Compound	System	Functional	Remark	Result
a 6-layer stack of MoS2 in AbA BcB CaC AbA CaC BcB stacking	sites lettered from the bottom, anions in capitals	HSE06 on r2SCAN+rVV10 geometries	not checked against measurements	computed electronic band gap 1.41 eV
TiO2 in the rutile structure with Gd on 1 of the Ti sites and H on 1 of the interstitial sites in 16 formula units	most stable of the configurations tested, unstressed, P1 space group	DD-PBE0 on r2SCAN+rVV10 geometries	not checked against measurements; the rutile cell can't hold a distortion that may lower it; 4f levels left out	computed electronic band gap 3.20 eV
perovskite BaZrO3 supercell of 8 formula units with 1 Zr replaced by Sc and another 1 by Ta	lowest-energy configuration found, relaxed to zero stress, space group P4/mmm	HSE06 on r2SCAN+rVV10 geometries	not checked against measurements; its symmetry isn't settled	computed electronic band gap 4.31 eV
antipolar Pbca phase of ZrO2 with Sr and W substituted on 3.12% and 3.12% of the cation sites, respectively	unstressed, disorder represented by a single Zr30SrWO64 quasirandom cell	HSE06 on r2SCAN+rVV10 geometries	not checked against measurements	computed electronic band gap (counting any defect levels) 3.91 eV